First-principles data

Task: estimate the SevenNet-0+D3(BJ) (machine-learned potential) result for Cs$_3$Cl$_2$Br [P$\bar{3}$m1, trigonal].
Answer: formation energy -2.10 eV per atom